First-principles data

Sr2Si3GeO10 [P-1], on the lattice of Ca2Si3GeO10 | DFT (r2SCAN) (remark: without LO-TO splitting) | highest-frequency Γ mode without LO–TO splitting 1027 1/cm